DFT results

A two-dimensional crystal of TaS2 (strained +1.5% along both in-plane axes) was studied in DFT (PBEsol) (remark: without LO-TO splitting), where its ω_max(Γ) equals 368 1/cm.